{"formula": "C2H4N4", "sg": "P21/c", "xc": "rVV10", "mean electron mass [electron masses]": 0.91}
{"formula": "HgCu2SiS4", "sg": "I-42m", "case": "P = 6 GPa", "xc": "OFR2", "mean electron mass [electron masses]": 0.17}
{"formula": "CsGeO6Cl", "sg": "P312", "case": "-0.8% uniaxial deformation along [11-20]", "xc": "r2SCAN+D3(BJ)", "mean electron mass [electron masses]": 0.72}
{"formula": "C18H16N2O4", "sg": "P-1", "xc": "HSE06+D3", "remark": "doubtful", "mean electron mass [electron masses]": 2.94}
{"formula": "Rb2TeSeS4", "sg": "P1", "xc": "r2SCAN+D3(BJ)-ATM", "mean electron mass [electron masses]": 0.84}
{"formula": "Al8P2As4BiSb", "sg": "I-42m", "case": "fixed Ga8P2As4BiSb cell", "xc": "GGA-PBEsol", "mean electron mass [electron masses]": 0.30}
{"formula": "C8H6N2O2Se4", "sg": "P-1", "xc": "r2SCAN+D3(BJ)", "remark": "doubtful", "mean electron mass [electron masses]": 0.68}
{"formula": "C5H4N2S2", "sg": "P21/m", "xc": "PBEsol+D3(BJ)", "mean electron mass [electron masses]": 1.44}
{"formula": "PbHfN2O8", "sg": "P-3", "xc": "rMGGAC", "remark": "doubtful", "mean electron mass [electron masses]": 4.13}
{"formula": "C10H14O4Pt", "sg": "P-1", "case": "(001) in-plane biaxial strain of -0.8%", "xc": "r2SCAN+D3(BJ)", "mean electron mass [electron masses]": 2.46}
{"formula": "Ge5SSe3Te", "sg": "R3m", "xc": "r²SCAN", "mean electron mass [electron masses]": 0.25}
{"formula": "AgC6F5", "sg": "Cmcm", "case": "applied [001]–[100] shear of +2.25%", "xc": "HSE06+D3", "mean electron mass [electron masses]": 1.47}
{"formula": "C5H5BO4", "sg": "P21/c", "case": "(001) in-plane biaxial strain of +1.2%", "xc": "r2SCAN+D3(BJ)", "mean electron mass [electron masses]": 5.62}
{"formula": "ZrTi3Pt4In2Sb2", "sg": "C2", "case": "on the lattice of ZrTi3Ni4In2Sb2", "xc": "r²SCAN", "remark": "doubtful", "mean electron mass [electron masses]": 0.70}
{"formula": "AlBN2", "sg": "P-4m2", "case": "(110) in-plane biaxial strain of +1.5%", "xc": "WC", "mean electron mass [electron masses]": 0.41}
{"formula": "LaAlWO6", "sg": "P312", "xc": "r²SCAN", "mean electron mass [electron masses]": 1.28}
{"formula": "MgSnS2", "sg": "I-42d", "xc": "SCAN", "mean electron mass [electron masses]": 0.51}
{"formula": "InYSr2Te4", "sg": "P2/m", "xc": "mBEEF", "mean electron mass [electron masses]": 0.47}
{"formula": "MgBaTe2", "sg": "P4/mmm", "xc": "TASK", "mean electron mass [electron masses]": 0.28}
{"formula": "MgAg2SiO4", "sg": "I-4", "case": "P = 8 GPa", "xc": "WC", "mean electron mass [electron masses]": 0.35}
{"formula": "PtPd2La3Li3Si3", "sg": "Imm2", "case": "fixed Li3Sc3Pd2PtSi3 cell", "xc": "revTPSS", "remark": "doubtful", "mean electron mass [electron masses]": 0.62}
{"formula": "N", "sg": "C2/c", "case": "P = 4 GPa", "xc": "HSE06+D3", "mean electron mass [electron masses]": 1.36}
{"formula": "CdSnPbSe3", "sg": "P21/m", "xc": "GGA-PBEsol", "mean electron mass [electron masses]": 0.26}
{"formula": "Ir2Cd2RbKCl12", "sg": "C2", "case": "-1% uniaxial deformation along [100]", "xc": "GGA-PBEsol", "remark": "doubtful", "mean electron mass [electron masses]": 3.91}
{"formula": "AlGa2P3", "sg": "Cm", "case": "(010) in-plane biaxial strain of +2%", "xc": "GGA-PBEsol", "mean electron mass [electron masses]": 0.28}
{"formula": "CrW2S4Se2", "sg": "P3m1", "xc": "TASK", "mean electron mass [electron masses]": 1.48}
{"formula": "scheelite-type SrMoO4", "sg": "I41/a", "case": "at 16 GPa", "xc": "HSE", "mean electron mass [electron masses]": 2.83}
{"formula": "AlAsO4", "sg": "C2221", "xc": "GLLB-SC", "mean electron mass [electron masses]": 0.64}
{"formula": "brannerite-type V2ZnO6", "sg": "C2/m", "case": "+1% uniaxial deformation along [001]", "xc": "HSE", "mean electron mass [electron masses]": 1.62}
{"formula": "Al5Ga3Sb7As", "sg": "R3m", "xc": "r²SCAN", "mean electron mass [electron masses]": 0.08}
{"formula": "face-centered cubic Ar", "xc": "LDA", "mean electron mass [electron masses]": 0.49, "measured": "electron mass 0.45 m_e (solid, from Wannier series of methyl iodide impurity, impurity absorption spectra)"}
{"formula": "SnS2", "sg": "Fd-3m", "xc": "HLE16", "mean electron mass [electron masses]": 0.62}